DFT results

Compound & Symmetry & Method & Remark & Result \\
\hline
CaF2-type cobalt disilicide(111) & - & r2SCAN & on (111), O next to Si, H to Co and Si & r2SCAN final-state (FS) energy of H₂O split into neighbouring adsorbates -1.36 eV \\
BaSrTiO₄ & P4/nmm & the study of doping limits (r2SCAN, against HSE06's band edges) & - & lowest Fermi level attainable by p-type doping, referenced to the VBM 0.98 eV; n-type doping limit below the CBM -1.30 eV \\
ordered AgInTe₀.₅S₁.₅(001) & C2 & HSE06, as a correction to r2SCAN+rVV10 & from the mean of two faces 0.5 eV apart & ionisation energy (IE) of the most stable crystal face calculated with HSE06 6.07 eV; HSE06 electron affinity 4.67 eV \\
GaAlSe3 & Cc & r2SCAN+rVV10 & - & formation energy from the elements -0.83 eV/atom \\
Sc₅Zr₅N₄ & P-3m1 & r2SCAN & - & formation energy from the elements -1.23 eV/atom \\
BiHf₁₇Sn₆O₄₈ & P2 & r2SCAN & - & computed band gap 1.06 eV \\
RbMoS₂ & P2₁/m & r2SCANh & - & computed direct band gap 1.66 eV; computed E_gap with SO coupling 1.65 eV; density 4.46 g/cm3; E_compound − E_competing phases 78 meV atom⁻¹ \\
TlBa6Ru2Nb3O18 & P-3m1 & r2SCAN+rVV10 & the magnetic order is undecided & maximum local magnetic moment 1.12 μB; μ0M 0.10 T; energy change from FM to the most stable non-FM ordering 0.0 meV per magnetic atom \\